Calculations on AlOSc2 [P63/mmc, hexagonal] with DFT (r2SCAN) yield a density of states within about 0.2 eV of the Fermi level of 0.407 states/eV per atom.